Q: What does DFT-r2SCAN give for $\mathrm{N_{i}}$ in 4H-SiC (4H polytype, charge -1, atom: N with 1 C at 1.43 Å and 2 Si at 1.63 to 1.91 Å, part of the defect)?
A: The net Bader charge on N in the ground state is -1.91 e.

Task: estimate the DFT-r2SCAN result for Ge on N's site in β-Si3N4 [P63/m] (charge +3, on the N site with 3 Si at 1.73 to 1.74 Å) (remark: the vacancy's electrons may be shared out unevenly).
Answer: Bader effective charge of an individual N atom at a distance of 3.3 Å from the defect center -2.33 e, Bader effective charge of an individual N atom at a distance of 3.5 Å from the defect center -2.32 e, mean Bader charge on 2 Si atoms at 3.5 Å from the defect centre 3.10 e, mean Bader charge on 2 N atoms at 3.6 Å from the defect centre -2.31 e and Bader effective charge of an individual N atom at a distance of 4.4 Å from the defect center -2.36 e